[r2SCAN] Hf4Fe2PdPtSb4 [I-4]: atomic volume = 19.8 Å3/atom
[r2SCAN] BaSr3Zn2 [C2/m], neutral Zn vacancy (site 1 of 2), 36-atom cell: DOS near E_F (about ±0.4 eV) = 1.142 states/eV per atom